bixbyite In2O3 in Ia-3, Ga on In's site next to Mo on In's site, charge +1, spin 1, on the In site with 6 O at a mean 2.18 Å and the In site with 6 O at a mean 2.19 Å, about C1 symmetry, nucleus: In with 6 O at 2.12 to 2.25 Å, 3.32 Å from the atom with the most spin / HSE06 hybrid DFT / C_Q(¹¹⁵In): 132 MHz / asymmetry parameter η: 0.61 / Voronoi spin population of the atom: 0.009 electrons / s-projected spin magnetization within the atom's PAW sphere: 0.008 electrons / spin-up minus spin-down p occupation in the atom's PAW sphere: 0.003 electrons